Computed values

| Crystal | System | Method | Remark | Quadrupole coupling C_Q of ⁷¹Ga [MHz] |
|---|---|---|---|---|
| amorphous InGaZnO4 (cooled at 270 K/ps) | Ga atom (bonded to 5 O at 1.89 to 1.99 Å), defect-free, quenched sample 4 | LAK on r2SCAN geometries | such values missed their lab check; a learned potential made the glass | 14.5 |